amorphous In-Ga-Zn oxide (In:Ga:Zn = 1:3:6), H atom (neighbours Zn at 1.70 Å (which has 4 O), In at 2.30 Å (4 O); nearest O at 2.31 and 2.46 Å) at interstitial H (charge 0; as H on metal; nearest metals Zn at 1.7 Å, In at 2.3 Å, Zn at 2.5 Å, Ga at 2.6 Å and Ga at 3.2 Å)
functional: HSE06 on r²SCAN geometries
remark: a learned potential made the glass; the structure isn't a minimum in HSE06; this form is never the stable one in HSE06
N_s↑ − N_s↓ in the atom's PAW sphere: 0.236 electrons